compound  system  method  remark  ΔE$_B$(Ge 2p) relative to the perfect crystal (initial state, mean of 2 atoms 4.2 Å from the defect centre) [eV]  Ge 2p binding energy shift from the defect-free crystal in the initial-state approximation, for one atom 4.4 Å from the defect centre (lower value of 2 site types at this distance) [eV]  initial-state Ge 2p core-level binding energy shift relative to the pristine crystal, averaged over 2 atoms at 4.4 Å from the defect center (higher value of 2 inequivalent site types at that distance) [eV]
germanium  $\mathrm{O_{i}}$-$\mathrm{B_{Ge}}$ associate, defect charge -1, lattice constants taken from experiment  r²SCAN  such values missed their lab check; one k-point can split like atoms by about 0.3 eV  -0.13  -0.41  -0.29